| formula | symmetry | functional | result |
|---|---|---|---|
| In2Al2P3As | Fmm2 | r²SCAN | calculated E$_{gap}$ 1.70 eV |
| FrYO2 | P63/mmc | r2SCAN+D3(BJ)-ATM | volume 19.1 Å³/atom |
| SnCaP$_{2}$O$_{8}$ | C2/m | PBEsol | bulk elastic modulus 73 GPa |
| SnAu$_{2}$BaS$_{2}$Se$_{2}$ | C2 | PET-OMAD-S (machine-learned potential) | volume 26.8 Å³/atom |
| VTi | Imma | SOGGA | D(E) averaged from about 0.2 eV below to about 0.2 eV above E$_{F}$ 1.548 states/eV per atom; ⟨v$_{F}$⟩ 2.354 10⁵ m/s |
| InSScSe₃Zn | P1, triclinic | r²SCAN | calculated E$_{gap}$ 2.31 eV |
| Hf2Pt2GaSb | I-42d | PBEsol | calculated E$_{gap}$ 0.98 eV |
| LiIrGa2 | Fm-3m | PBEsol | formation energy per atom -0.51 eV per atom |